crystal, system, functional, "near-Fermi-level density of states (DOS, window half-width ≈ 0.2 eV) [states/eV per atom]", mean Fermi velocity ⟨v_F⟩ [10⁵ m/s]
CrB-type nickel monoboride, at a pressure of 12 GPa, r2SCAN, 0.252, 5.285
hexagonal nickel monoantimonide, -, PBE, 0.542, 5.935